Computed values

| Compound | Symmetry | System | Method | Remark | Result |
|---|---|---|---|---|---|
| t-hafnium(IV) oxide | - | point defect Fe_{Hf}, 25% Fe-doped | DFT-PBEsol | - | net spin moment of the cell 4 μB; largest spin moment on one atom 2.966 μB |
| ordered Si0.5Ge0.5 | P-4m2 | point defect V_{Ge}^0 (next to 2 Ge and 2 Si), 64-atom supercell | DFT (LDA) | doubtful | net spin moment of the cell 0.000 μB |
| AlGeTe3 | - | neutral Al vacancy in a sheet, 40-atom cell | mBEEF | doubtful | net spin moment of the cell 3 μB |
| ZnCd3S3Te | P3m1 | point defect Ga_{Zn}, 1 out of 4 | r2SCAN+rVV10 | doubtful: the moment doesn't fit the electron count, so bands are partly filled on this k-mesh | net spin moment of the cell 0.778 μB; largest spin moment on one atom 0.204 μB |
| TiN3Cl3 | P-1 | point defect Te_{Cl} (site 2 of 3), 1 out of 12 | rVV10 | - | net spin moment of the cell 1 μB; largest spin moment on one atom 0.475 μB |
| AlGaInN3 | P63mc | point defect Ti_{In}, 1 out of 8 | DFT-r2SCAN | doubtful | net spin moment of the cell 0.125 μB; largest spin moment on one atom 0.080 μB |
| Al2GaPSb2 | P3m1 | point defect S_{P} (next to 3 Al and 1 Ga), 1 out of 6 | AM05 | doubtful | net spin moment of the cell 0.375 μB; largest spin moment on one atom 0.019 μB |
| aluminium nitride | - | point defect Cr_{Al}, 1 out of 36 | DFT-PBEsol | - | net spin moment of the cell 3 μB; largest spin moment on one atom 2.310 μB |
| ordered HfS0.75Se1.25 | P3m1 | point defect P_{Se} (site 4 of 5), 1 out of 20 | DFT (LDA) | doubtful: the moment doesn't fit the electron count, so bands are partly filled on this k-mesh | net spin moment of the cell 0.520 μB; largest spin moment on one atom 0.119 μB |
| ScSi2NbO8 | I-4 | point defect V_{Nb}^0, 48-atom supercell | r2SCAN+D3(BJ) | - | net spin moment of the cell 5 μB; largest spin moment on one atom 0.814 μB |
| In7PAs4Sb2 | R3m | neutral In vacancy (site 7 of 7), 42-atom cell | DFT (LDA) | doubtful: the moment doesn't fit the electron count, so bands are partly filled on this k-mesh | net spin moment of the cell 1.375 μB; largest spin moment on one atom 0.535 μB |
| ordered CdS0.2Te0.8 | Cm | point defect In_{Cd} (site 1 of 5), 1 out of 15 | DFT-PBEsol | doubtful: the moment doesn't fit the electron count, so bands are partly filled on this k-mesh | net spin moment of the cell 0.553 μB; largest spin moment on one atom 0.046 μB |
| Ni3Mg5O8 | R-3m | point defect V_{Mg}^0 (site 1 of 3), 32-atom supercell | vdW-DF-C09 | - | net spin moment of the cell 10 μB; largest spin moment on one atom 1.499 μB |
| PbSb2O6-type manganese(II) antimonate | - | point defect Bi_{Sb}, 25% Bi-doped | DFT-PBEsol | doubtful: the moment doesn't fit the electron count, so bands are partly filled on this k-mesh | net spin moment of the cell 9.892 μB; largest spin moment on one atom 4.188 μB |
| Ca6S5 | C2/m | point defect Sb_{S} (site 3 of 3), 1 out of 15 | vdW-DF-cx | - | net spin moment of the cell 1 μB; largest spin moment on one atom 0.050 μB |
| wurtzite BeO | P63mc | Ag substituting for Be, 1 in 18 | PBEsol+D3(BJ) | - | net spin moment of the cell 1 μB; largest spin moment on one atom 0.358 μB |